| Compound | Space group | System | Functional | Remark | Result |
|---|---|---|---|---|---|
| Rb2KTlBr4 | P2/m | neutral Rb vacancy (site 1 of 2), 32-atom cell | GGA-PBEsol | - | net spin moment of the cell 1 μB; largest spin moment on one atom 0.119 μB |
| CdS (101) | P42/mnm, #136 | 10.7 Å slab | optB88-vdW | doubtful: it includes the strain energy of another functional's geometry | surface energy 0.5 J/m² |
| Fe6Pt5Ni | Immm, #71 | - | PBEsol+DMFT | - | calculated band gap 0.0 eV |
| Cu4As | I4/m, #87 | - | PET-OMat-S (machine-learned potential) | - | formation energy 0.0 eV per atom |
| Zr2Ag | I4/mmm, #139 | In dopant on an Ag site (InAg), 20% In-doped | DFT-LDA | - | density of states within about 0.4 eV of the Fermi level 0.897 states/eV per atom |
| LiLa2FeO6 | R-3, #148 | Te dopant on a Fe site (TeFe), sublattice concentration 1/4 | r²SCAN | not the ground state | net spin moment of the cell 8 μB; largest spin moment on one atom 2.225 μB |
| Cu2Sb-type MnAlGe | P4/nmm, #129 | Pd dopant on a Mn site (PdMn), sublattice concentration 1/8 | r²SCAN | - | density of states within about 0.4 eV of the Fermi level 0.373 states/eV per atom; spin polarisation near the Fermi level 12.77 %; net spin moment of the cell 17.95 μB; largest spin moment on one atom 2.954 μB |
| ZrMnPt2 | I-4m2 | (100) surface, 5.9 Å film | GGA-PBEsol | - | density of states within about 0.2 eV of the Fermi level 0.950 states/eV per atom; spin polarisation near the Fermi level -8.91 %; largest spin moment on one atom 3.845 μB |
| CuZnGaSe3 (010) | Cm, #8 | 5.9 Å slab | HSE | - | calculated smallest direct gap 2.102 eV |
| La4AgZn2Al (10-10) | R-3m, #166 | 6.1 Å slab | r2SCAN+SOC | doubtful: it includes the strain energy of another functional's geometry | surface energy 0.9 J/m² |
| Ti2NbGe2 | P4/mbm, #127 | neutral Ti vacancy (VTi), 40-atom supercell, referenced to the pure elements | vdW-DF-cx | doubtful: it includes the strain energy of another functional's geometry | formation energy 3.2 eV |
| CaBiO3 | R3, #146 | Na dopant on a Ca site (NaCa) (site 2 of 2), 12.5% Na-doped | SCAN+rVV10 | - | net spin moment of the cell 0.999 μB; largest spin moment on one atom 0.061 μB |
| thortveitite-type Y2Si2O7 | - | Mo dopant on a Si site (MoSi), sublattice concentration 1/6 | GGA-PBEsol | - | substitution energy 4.9 eV |
| NiAgCu3 | R3m, #160 | - | EAM (force field) | - | lowest optical phonon at the zone centre (negative if imaginary) 45.60 cm⁻¹ |
| SrCaAl4O8 | Imm2 | neutral O vacancy (site 2 of 3), 42-atom cell | HSE | - | calculated widest gap near the Fermi level 3.945 eV; calculated gap between filled and empty levels 3.945 eV |
| BaIr2BAs | I4mm | - | r2SCAN-L | - | density of states within about 0.2 eV of the Fermi level 0.295 states/eV per atom |